DFT results

At the DFT (r2SCAN) level, ScV3B8 (space group P6/mmm) shows a resistivity times mean free path along worst axis of 21.2 ×10⁻¹⁶ Ω m². At the r2SCAN+U level, KMnCmWO6 (space group P21) shows a sizes of spin moments (with spin-orbit coupling, Mn) of 4.16 μB and a sizes of spin moments (with spin-orbit coupling, Cm) of 6.27 μB. At the r2SCAN+rVV10 level, boron nitride (space group P63/mmc) shows an electrons per atom (filled shells, B 2p) of 1.3, a band centre from the valence band top (filled shells, B 2p) of -4.64 eV, an electrons per atom (filled shells, N 2p) of 4.2 and a band centre from the valence band top (filled shells, N 2p) of -4.61 eV. At the DFT (r2SCAN) level, K2NaPbF8 (space group P2/m) shows a net moment of 0.08 μB/atom.